* rhombohedral AlZnPS (R3m, #160): GGA-PBE net magnetization 0.00 μ_B/atom
* Na2GeS3 (Cmc21): r2SCAN meta-GGA net magnetization 0.00 μ_B/atom
* orthorhombic lead beryllium oxide PbBeO2 (C222_1, #20): r2SCAN meta-GGA net magnetization 0.00 μ_B/atom
* rhombohedral Li2Ge2Br3Cl3 (R3, #146): r2SCAN meta-GGA net magnetization 0.00 μ_B/atom
* rhombohedral scandium tantalum nitride ScTaN2 (R3m, #160): r2SCAN meta-GGA net magnetization 0.00 μ_B/atom
* tetragonal intermetallic V2Ga5 (P4/mbm, #127): r2SCAN meta-GGA net magnetization 0.00 μ_B/atom
* NbRuH6 (Fm-3m): GGA-PBE net magnetization 0.12 μ_B/atom
* rhombohedral calcium tin oxide (CaSnO3) (R3c, #161): r2SCAN meta-GGA net magnetization 0.00 μ_B/atom
* hexagonal intermetallic MgGa2 (P-62m, #189): r2SCAN meta-GGA net magnetization 0.00 μ_B/atom
* cubic intermetallic ScIr2Zn (Fm-3m, #225): r2SCAN meta-GGA net magnetization 0.00 μ_B/atom
* Ba2TmTaO6 (I4/m): r2SCAN meta-GGA (remark: 4f moments left out) net magnetization 0.00 μ_B/atom
* rhombohedral sodium niobium molybdenum boride NaNbMoB6 (R3m, #160): r2SCAN meta-GGA net magnetization 0.00 μ_B/atom
* rhombohedral KBrF2 (R-3m, #166): HSE06 hybrid DFT net magnetization 0.00 μ_B/atom
* cubic intermetallic YZn2In (Fm-3m, #225): r2SCAN meta-GGA net magnetization 0.00 μ_B/atom
* orthorhombic barium lead titanium oxide BaPbTi2O6 (Pmm2, #25): r2SCAN meta-GGA net magnetization 0.00 μ_B/atom
* tetragonal strontium tungstate (SrWO4) (P4/nbm, #125): r2SCAN meta-GGA net magnetization 0.00 μ_B/atom
* Tl2WO3(TeO3) (R3m): r2SCAN meta-GGA net magnetization 0.00 μ_B/atom
* cubic intermetallic ThMn2Al20 (Fd-3m, #227): r2SCAN meta-GGA (remark: the magnetic order is undecided) net magnetization 0.21 μ_B/atom
* triclinic barium nitride Ba2N3 (P-1, #2): DFT-LDA net magnetization 0.00 μ_B/atom
* tetragonal thallium telluride TlTe4 (I4/mmm, #139): r2SCAN+rVV10 net magnetization 0.00 μ_B/atom
* hexagonal intermetallic LiBaAu (P-6m2, #187): GGA-PBE net magnetization 0.00 μ_B/atom
* chalcopyrite BeSiAs2: r2SCAN meta-GGA net magnetization 0.00 μ_B/atom
* rhombohedral gold scandium oxide AuScO2 (R-3m, #166): r2SCAN+rVV10 net magnetization 0.00 μ_B/atom
* Ag4BrF2 (P4/mmm): r2SCAN+rVV10 net magnetization 0.00 μ_B/atom